According to TASK, W on In's site with added H near the interface of amorphous Al2O3 on bixbyite In2O3(001) (3.7 Å into the bixbyite In2O3 from interface 1) (remark: one site in one model; shallow levels aren't counted; the passivant doesn't stay bonded at the defect) has a lowest-energy charge state when the Fermi level lies at the valence band edge of bixbyite In2O3 of 4 e and a stable defect charge at E_F − E_VBM = E_g in bixbyite In2O3 of 1 e.

According to HSE06 on r²SCAN+rVV10 geometries, charge-compensated Y/Ga co-doped polar orthorhombic ZrO2 (Pca2_1) with Y on 3.12% and Ga on 3.12% of cation sites and vacancies on 1.56% of O sites (zero stress, single Zr30YGaO63 SQS, lowest-energy unconstrained switching path found, 32 f.u. reversed) (remark: not checked against measurements; its saddle is one of uniform reversal) has a ferroelectric switching barrier of 23.0 meV per formula unit.